r2SCAN meta-GGA predicts that Ag2Au3Zn7 (space group P2/m) has an interband ε2 (3 eV) of 10 and an interband ε2 (5 eV) of 3.8.
r2SCAN+U gives SrMnSbO6 (space group P312, #149) an interband ε2 (0.5 eV) of 13, an interband ε2 (0.75 eV) of 8.2, an interband ε2 (1 eV) of 4.6, an interband ε2 (1.25 eV) of 1.0, an interband ε2 (1.5 eV) of 0.74 and an interband ε2 (2 eV) of 0.86.
r2SCAN meta-GGA gives TaIrAl2 (space group P4/mmm, #123) an interband ε2 (0.5 eV) of 21, an interband ε2 (0.75 eV) of 27, an interband ε2 (1 eV) of 28, an interband ε2 (1.25 eV) of 27, an interband ε2 (1.5 eV) of 27 and an interband ε2 (2 eV) of 24.
r2SCAN meta-GGA gives Nb2B (space group I4/mcm, #140) an interband ε2 (0.5 eV) of 43, an interband ε2 (0.75 eV) of 44, an interband ε2 (1 eV) of 41, an interband ε2 (1.25 eV) of 34, an interband ε2 (1.5 eV) of 31 and an interband ε2 (2 eV) of 28.
r2SCAN meta-GGA predicts that Sr2InGa3 (space group Fmmm, #69) has an interband ε2 (0.5 eV) of 15, an interband ε2 (0.75 eV) of 19, an interband ε2 (1 eV) of 17, an interband ε2 (1.25 eV) of 11, an interband ε2 (1.5 eV) of 15 and an interband ε2 (2 eV) of 15.
r2SCAN meta-GGA predicts that La4Ir2Pd (space group C2/m, #12) has an interband ε2 (3 eV) of 13 and an interband ε2 (5 eV) of 7.7.
r2SCAN meta-GGA gives Sc4NiB14 (space group P4/mnc, #128) an interband ε2 (3 eV) of 10 and an interband ε2 (5 eV) of 8.4.
r2SCAN meta-GGA gives ε′-Mg54Ag17 an interband ε2 (0.5 eV) of 126, an interband ε2 (0.75 eV) of 105, an interband ε2 (1 eV) of 87, an interband ε2 (1.25 eV) of 55, an interband ε2 (1.5 eV) of 33 and an interband ε2 (2 eV) of 17.
r2SCAN meta-GGA predicts that Y2Ir3Si5 (space group Ibam, #72) has an interband ε2 (0.5 eV) of 72, an interband ε2 (0.75 eV) of 38, an interband ε2 (1 eV) of 25, an interband ε2 (1.25 eV) of 19, an interband ε2 (1.5 eV) of 19 and an interband ε2 (2 eV) of 12.
r2SCAN meta-GGA predicts that Sc6PdAg5 (space group Cmmm, #65) has an interband ε2 (3 eV) of 7.8 and an interband ε2 (5 eV) of 6.9.
r2SCAN meta-GGA predicts that Y4PtAl (space group F-43m, #216) has an interband ε2 (0.5 eV) of 62, an interband ε2 (0.75 eV) of 36, an interband ε2 (1 eV) of 35, an interband ε2 (1.25 eV) of 29, an interband ε2 (1.5 eV) of 24 and an interband ε2 (2 eV) of 20.
r2SCAN meta-GGA predicts that Ni2RhGe (space group Fmmm) has an interband ε2 (0.5 eV) of 82, an interband ε2 (0.75 eV) of 53, an interband ε2 (1 eV) of 47, an interband ε2 (1.25 eV) of 40, an interband ε2 (1.5 eV) of 36 and an interband ε2 (2 eV) of 32.